We ran r2SCAN+rVV10 on tungsten sulfoselenide (space group R3m, no. 160) and found that its E_form is -0.76 eV per atom.